{"formula": "Ba4Mg5Y", "sg": "P4/mmm", "case": "(1 1 0)-oriented surface, film thickness 11.6 Å", "xc": "optPBE-vdW", "remark": "doubtful: it includes the strain energy of another functional's geometry", "surface energy [J/m2]": 0.52}
{"formula": "Zr2CSi", "sg": "Pmn21", "case": "(1 0 0)-oriented surface, film thickness 8.0 Å", "xc": "TM", "remark": "doubtful: it includes the strain energy of another functional's geometry", "surface energy [J/m2]": 1.84}